formula; case; method; remark; pre-modification mean ICOHP of the back bonds to O that survive, at surface Zn that becomes bonded to 1 added Br [eV]; bond-averaged ICOHP for intact back bonds from surface Zn with 1 added Br to neighboring O, after modification [eV]
otherwise bare amorphous InGaZnO4 slab carrying 3.4 adsorbed HBr per nm²; simulation cell with a 1.16 nm² cross-section parallel to the surface; r2SCAN+rVV10; "a rebuilt layer, which a real surface needn't reach; from a provisional projection; one patch of a glass that a learned potential made"; -2.01; -1.82